Simulation summary

According to a dielectric-dependent hybrid with spin–orbit coupling, the PbSnO3/Ba0.5Pb0.5ZrO3 heterojunction on a (001) Ba0.5Pb0.5ZrO3 substrate has a hole barrier from the first layer into the second of 0.129 eV, a calculated first layer's gap of 2.86 eV and a calculated second layer's gap of 4.50 eV.
When the interface of Ge with CdS is measured, the valence band offset is 1.75 eV (Ge's edge is the higher). At the HSE06 with spin–orbit coupling level, the Ge/CdS heterojunction on a (110) MgS0.6875Se0.3125 substrate shows a hole barrier from the first layer into the second of 1.89 eV, a calculated first layer's gap of 0.429 eV and a calculated second layer's gap of 2.08 eV.
According to a dielectric-dependent hybrid with spin–orbit coupling, La0.5Bi0.5Al0.5Sc0.5O3/YScO3 on KTaO3(001) has a hole barrier from the first layer into the second of 0.650 eV, a calculated first layer's gap of 3.94 eV and a calculated second layer's gap of 6.53 eV.
According to HSE06 with spin–orbit coupling, Hg0.4375Cd0.5625S0.375Se0.625/In0.8125Al0.1875As on Zn0.0625Cd0.9375Se(110) has a hole barrier from the first layer into the second of -0.545 eV, a calculated first layer's gap of 0.781 eV and a calculated second layer's gap of 0.537 eV.
According to HSE06 with spin–orbit coupling, the Ge/In0.25Al0.75As0.75P0.25 heterojunction on a (110) Ge substrate has a hole barrier from the first layer into the second of 1.05 eV, a calculated first layer's gap of 0.716 eV and a calculated second layer's gap of 1.81 eV.
At the a dielectric-dependent hybrid with spin–orbit coupling level, the β-Al0.25In0.25Ga1.5O3/β-Al0.25Ga1.75O3 heterojunction on a (010) β-In0.25Ga1.75O3 substrate (remark: this method failed a lab check: barrier for holes) shows a hole barrier from the first layer into the second of -0.0534 eV.
According to a dielectric-dependent hybrid with spin–orbit coupling, β-Ga2O3/β-In0.25Ga1.75O3 on β-In0.25Ga1.75O3(001) (remark: this method failed a lab check: barrier for holes) has a hole barrier from the first layer into the second of 0.0456 eV.
According to a dielectric-dependent hybrid with spin–orbit coupling, the β-Ga2O3/β-Al1.25Ga0.75O3 heterojunction on a (010) β-Ga2O3 substrate (remark: this method failed a lab check: barrier for holes) has a hole barrier from the first layer into the second of 0.0565 eV.
According to a dielectric-dependent hybrid with spin–orbit coupling, the β-Al0.5In0.5GaO3/β-AlIn0.5Ga0.5O3 heterojunction on a (−201) β-Al0.25In0.25Ga1.5O3 substrate (remark: this method failed a lab check: barrier for holes) has a hole barrier from the first layer into the second of 0.192 eV.
According to a dielectric-dependent hybrid with spin–orbit coupling, the K0.5Ag0.5NbO3/SrSn0.5Ti0.5O3 heterojunction on a (001) KTa0.5Sb0.5O3 substrate has a hole barrier from the first layer into the second of 0.707 eV, a calculated first layer's gap of 2.71 eV and a calculated second layer's gap of 5.24 eV.
According to HSE06 with spin–orbit coupling, the ZnO/Cd0.125Zn0.875O heterojunction on a (10−10) ZnO substrate (remark: this method failed a lab check: barrier for holes) has a hole barrier from the first layer into the second of -0.0482 eV.
According to a dielectric-dependent hybrid with spin–orbit coupling, the SrZrO3/Sr0.5Ca0.5ZrO3 heterojunction on a (001) NdScO3 substrate has a hole barrier from the first layer into the second of -0.00321 eV, a calculated first layer's gap of 5.88 eV and a calculated second layer's gap of 6.00 eV.
According to HSE06 with spin–orbit coupling, the Cd0.125Mg0.875S0.625Se0.375/InAs0.5625P0.4375 heterojunction on a (110) InP substrate has a hole barrier from the first layer into the second of -1.76 eV, a calculated first layer's gap of 3.33 eV and a calculated second layer's gap of 0.791 eV.
According to HSE06 with spin–orbit coupling, the Al0.9375Ga0.0625N/Al0.625Ga0.375N heterojunction on a (0001) AlN substrate (remark: this method failed a lab check: barrier for holes) has a hole barrier from the first layer into the second of -0.280 eV.
According to a dielectric-dependent hybrid with spin–orbit coupling, SrZrO3/La0.5Y0.5LuO3 on Ba0.5Sr0.5HfO3(001) has a hole barrier from the first layer into the second of -0.888 eV, a calculated first layer's gap of 5.91 eV and a calculated second layer's gap of 6.42 eV.
At the HSE06 with spin–orbit coupling level, Ge/AlAs0.75P0.25 on Ge(110) shows a hole barrier from the first layer into the second of 1.34 eV, a calculated first layer's gap of 0.716 eV and a calculated second layer's gap of 1.98 eV.
In experiments on the interface of ZnSe with AlAs, the valence band offset is 0.4 eV (AlAs's edge is the higher). At the HSE06 with spin–orbit coupling level, the ZnSe/AlAs heterojunction on a (110) GaAs substrate shows a hole barrier from the first layer into the second of -0.522 eV, a calculated first layer's gap of 2.32 eV and a calculated second layer's gap of 1.97 eV.
According to HSE06 with spin–orbit coupling, the InP/Hg0.25Cd0.75S0.4375Se0.5625 heterojunction on a (110) InP substrate has a hole barrier from the first layer into the second of 0.290 eV, a calculated first layer's gap of 1.38 eV and a calculated second layer's gap of 1.14 eV.
At the HSE06 with spin–orbit coupling level, the Ge/Al0.6875Ga0.3125P0.625Sb0.375 heterojunction on a (110) Ge substrate shows a hole barrier from the first layer into the second of 0.623 eV, a calculated first layer's gap of 0.716 eV and a calculated second layer's gap of 1.33 eV.
At the a dielectric-dependent hybrid with spin–orbit coupling level, the Y0.5Bi0.5ScO3/Sr0.5Pb0.5Sn0.5Ti0.5O3 heterojunction on a (001) K0.5Ag0.5NbO3 substrate shows a hole barrier from the first layer into the second of 0.511 eV, a calculated first layer's gap of 4.19 eV and a calculated second layer's gap of 3.84 eV.
According to HSE06 with spin–orbit coupling, the In0.625Al0.375P/In0.5Ga0.5As0.6875P0.3125 heterojunction on a (001) In0.625Al0.375P substrate has a hole barrier from the first layer into the second of -0.599 eV and a calculated second layer's gap of 1.07 eV.
At the a dielectric-dependent hybrid with spin–orbit coupling level, the KNbO3/BaTiO3 heterojunction on a (001) K0.5Na0.5TaO3 substrate shows a hole barrier from the first layer into the second of -0.254 eV, a calculated first layer's gap of 2.96 eV and a calculated second layer's gap of 3.20 eV.
According to HSE06 with spin–orbit coupling, the Al0.75Ga0.25N/Al0.5625Ga0.4375N heterojunction on a (0001) Al0.75Ga0.25N substrate (remark: this method failed a lab check: barrier for holes) has a hole barrier from the first layer into the second of -0.141 eV.
According to HSE06 with spin–orbit coupling, the GaN/Al0.3125Ga0.6875N heterojunction on a (0001) ZnO substrate (remark: this method failed a lab check: barrier for holes) has a hole barrier from the first layer into the second of 0.196 eV.